r²SCAN+U predicts that Mg<sub>3</sub>FeO<sub>4</sub> (#221) has a largest atomic moment of 3.41 μB, a magnetisation of 0.00 T and a lead of parallel spins over the best other order of -87 meV per magnetic atom.

DFT-r2SCAN predicts that the (111) surface of TiWAl<sub>2</sub> (#139) has a surface energy of 2.1 J/m².

DFT-r2SCAN predicts that Mg2RhV3O8 (R-3m) has a volume of 11 Å³ per atom.

DFT-r2SCAN predicts that Ag3Zn (P63/mmc) has a density of 9.81 g/cm³, a cohesive energy of 2.53 eV/atom and a states at Fermi level of 0.239 per eV per atom.

DFT-HSE06 gives Rb2AgVSe4 (Fddd) a calculated band gap of 2.0 eV.

DFT-r2SCAN predicts that KSrSiTe3 (C2/m) has a volume of 39 Å³ per atom.

DFT-PBEsol predicts that SrCaCu<sub>4</sub> (#44) has a bulk modulus of 60 GPa.

DFT-HSE06 gives Li<sub>8</sub>TaO<sub>6</sub> (#2) a calculated least direct gap of 1.81 eV.

DFT-r2SCAN gives Ca3ScAlSiS8 (Pc) a density of 2.36 g/cm³, an energy above competing phases of 0 meV/atom and a cohesive energy of 4.88 eV/atom.

DFT-r2SCAN predicts that NbMo<sub>6</sub>S<sub>8</sub> (#2) has a density of 5.46 g/cm³, an energy above competing phases of 41 meV/atom and a states at Fermi level of 0.24 per eV per atom.

DFT-r2SCAN gives the (001) surface of sulfur trioxide (#19) a surface energy of 0.0 J/m².

r²SCAN+rVV10 gives the (11-22) surface of lanthanum digermanide (#191) a work function of 3.7 eV.

DFT-r2SCAN predicts that lithium stannate (#70) has a density of 5.02 g/cm³, an energy above competing phases of -46 meV/atom and a cohesive energy of 4.55 eV/atom. In the lab, Li2SnO3 (β, C2/c) shows a density of 4.98 g/cm³ (single crystal, X-ray density, X-ray diffraction).

DFT-r2SCAN gives AlW<sub>6</sub>N<sub>9</sub> (#193) a volume of 11 Å³ per atom.

DFT-PBEsol gives KGe2(AsO4)3 (R-3) a formation energy of -1.5 eV per atom.

r²SCAN+rVV10 predicts that the (0001) surface of KSnP (#186) (remark: may be polar) has a surface energy of 0.5 J/m².